Simulation summary

Rb2In2PbSn in P4mm, +1.8% shear strain between [001] and [110]
functional: HSE
frequency of the lowest Γ-point optical mode (negative values denote imaginary frequencies): 25.78 cm^-1

In7PAs6 in #160, under uniaxial strain of +1% in the [11-20] direction
functional: r²SCAN
strain energy: 0.688 meV atom⁻¹
uniaxial stress σ (positive in tension): 0.780 GPa